{"compound": "Co2Al intermetallic", "space_group": "P63/mmc", "method": "MACE-MPA-0 (machine-learned potential)", "volume [Å³/atom]": 11.7}
{"compound": "Cu2HgSiSeTe3", "space_group": "Cm", "method": "MACE-MPA-0 (machine-learned potential)", "bulk modulus [GPa]": 47}
{"compound": "C4Cl3CoO4Si", "space_group": "R3", "system": "[11-20] axis strained uniaxially by +1.5%", "method": "rVV10", "calculated band gap [eV]": 3.37}
{"compound": "K2SnSeTe", "space_group": "P21/m", "method": "GLLB-SC", "calculated band gap [eV]": 1.63}
{"compound": "CrCu5", "space_group": "P4/mmm", "method": "MACE-MPA-0 (machine-learned potential)", "remark": "not the ground state", "elastic constant C44 [GPa]": 77.00, "Poisson's ratio (Hill average)": 0.367, "longitudinal speed of sound in a polycrystal [km/s]": 4.537, "transverse speed of sound in a polycrystal [km/s]": 2.078, "elastic Debye temperature [K]": 304.1}
{"compound": "Cu2Al2SiGeSe8", "space_group": "C2", "method": "PBEsol", "hole mass (harmonic mean over directions) [m_e]": 0.389}
{"compound": "Cu3AsS4", "space_group": "P-43m", "system": "+2% uniaxial strain along [001]", "method": "r2SCAN", "density [g/cm³]": 4.477, "mean distance to the nearest neighbour [Å]": 2.276, "shortest distance from S to its first shell of neighbours [Å]": 2.270, "longest distance from S to its first shell of neighbours [Å]": 2.301, "mean transverse strain [%]": -0.757, "lab value": "unstrained Cu3AsS4 (enargite, Pmn21): density = 4.44 g/cm³"}
{"compound": "magnesium aluminum selenide MgAl2Se4", "space_group": "Ima2", "system": "C2 ordering", "method": "HSE06", "volume [Å³/atom]": 25.1}
{"compound": "Xe", "space_group": "Fmmm", "method": "r2SCAN+rVV10", "volume [Å³/atom]": 63.8}
{"compound": "Sr2TeSeV4O16", "space_group": "C2/m", "method": "PBEsol", "mean electron effective mass [m_e]": 1.15}
{"compound": "NiAuAl4 intermetallic", "space_group": "P3m1", "method": "EAM (force field)", "remark": "doubtful: it relaxed to a cell whose proportions differ from the given one's by over 8%", "elastic constant C44 [GPa]": 23.41, "Poisson's ratio (Hill average)": 0.364, "longitudinal speed of sound in a polycrystal [km/s]": 4.579, "transverse speed of sound in a polycrystal [km/s]": 2.117, "elastic Debye temperature [K]": 281.8}
{"compound": "zirconium germanide Zr3Ge4", "space_group": "Cmcm", "method": "PBEsol", "calculated band gap [eV]": 0.00}
{"compound": "NiIr5 intermetallic", "space_group": "Cmmm", "system": "(001) plane strained biaxially by -1%", "method": "PET-OMAD-S (machine-learned potential)", "energy relative to the unstrained cell [meV/atom]": 4.709, "mean in-plane stress, positive in tension [GPa]": -5.559}
{"compound": "Mo3Ru3Co2 intermetallic", "space_group": "Pmm2", "method": "optPBE-vdW", "net magnetic moment [μB/atom]": 0.13}
{"compound": "HgGe2SnTe4", "space_group": "Cmmm", "method": "PET-OMat-S (machine-learned potential)", "lowest optical phonon at the zone centre (negative if imaginary) [cm⁻¹]": -96.80}
{"compound": "CdSnBi2 intermetallic", "space_group": "Fm-3m", "method": "HSE06", "density of states within about 0.2 eV of the Fermi level [states/eV per atom]": 0.501, "mean Fermi velocity [10⁵ m/s]": 9.771}
{"compound": "molybdenum oxide MoO2", "space_group": "Pa-3", "system": "shear strain of +3.6% between the [001] and [110] directions", "method": "HSE06", "net magnetic moment [μB/atom]": 0.67}
{"compound": "bismuth aluminum chloride BiAlCl6", "space_group": "R-3", "method": "vdW-DF-cx", "formation energy [eV/atom]": -1.44}
{"compound": "CuGa2PS2", "space_group": "I-4m2", "method": "AM05", "formation energy [eV/atom]": -0.49}
{"compound": "MgLaNi4 intermetallic", "space_group": "F-43m", "system": "(001) plane strained biaxially by +3%", "method": "PBEsol", "density of states within about 0.2 eV of the Fermi level [states/eV per atom]": 0.994, "energy relative to the unstrained cell [meV/atom]": 11.62, "mean in-plane stress, positive in tension [GPa]": 4.236}
{"compound": "zirconium hafnium tin telluride ZrHfSnTe6", "space_group": "P3m1", "method": "BEEF-vdW", "remark": "without LO-TO splitting", "highest zone-center phonon frequency [cm-1]": 201}
{"compound": "barium bismuth oxide Ba4BiO6", "space_group": "R-3c", "method": "HSE06", "remark": "without LO-TO splitting", "highest zone-center phonon frequency [cm-1]": 464}
{"compound": "gallium fluoride Ga2F3", "space_group": "C2/m", "method": "r2SCAN", "remark": "doubtful: two programs disagree under PBEsol", "calculated band gap [eV]": 2.37}
{"compound": "cesium rubidium calcium antimonide CsRbCa2Sb2", "space_group": "P4mm", "system": "lattice parameters set to CsRbCa2Bi2 values", "method": "vdW-DF3-opt1", "mean electron effective mass [m_e]": 0.21}
{"compound": "NaHO", "space_group": "P4/nmm", "method": "HSE06+D3", "onset of strong absorption (10 per μm) [eV]": 6.330, "reflectance at 589 nm [%]": 3.201, "refractive index at 589 nm": 1.436, "extinction coefficient at 589 nm": 0.000, "refractive index at 193 nm": 1.570, "extinction coefficient at 193 nm": 0.160, "lab value": "NaHO (orthorhombic, Cmcm): refractive index = 1.457 (at 589 nm, least principal value)"}
{"compound": "barium bismuth oxide Ba2Bi2O5", "space_group": "P21/c", "method": "PBEsol", "mean electron effective mass [m_e]": 0.60}
{"compound": "Hf2N2Se", "space_group": "P63/mmc", "method": "HSE06", "calculated smallest direct gap [eV]": 2.833}
{"compound": "hafnium tin tungsten oxide HfSnW2O10", "space_group": "Cm", "method": "r2SCAN", "remark": "doubtful", "mean electron effective mass [m_e]": 0.51}
{"compound": "Ga4B3As7", "space_group": "R3m", "system": "+1% biaxial strain in the (0001) plane", "method": "MS1", "calculated band gap [eV]": 0.54}
{"compound": "HgGaSSe", "space_group": "P63mc", "system": "lattice parameters set to InGaSSe values", "method": "r2SCAN+D3(BJ)", "mean distance to the nearest neighbour [Å]": 2.505, "mean distance from the Hg site to its 4 nearest neighbours [Å]": 2.663}
{"compound": "titanium platinum nickel silicide Ti3Pt2NiSi3", "space_group": "P3m1", "method": "r2SCAN", "mean electron effective mass [m_e]": 1.91}
{"compound": "Pb2CdSnTe4", "space_group": "F222", "method": "PBEsol", "remark": "doubtful: it relaxed to a cell whose proportions differ from the given one's by over 8%", "density of states within about 0.4 eV of the Fermi level [states/eV per atom]": 0.099, "energy relative to the I4/mmm order [meV/atom]": -8.857}